{"formula": "WCoGe", "sg": "P6₃mc", "xc": "SevenNet-l3i5 (machine-learned potential)", "remark": "without LO-TO splitting", "highest Γ-point phonon frequency [cm-1]": 268}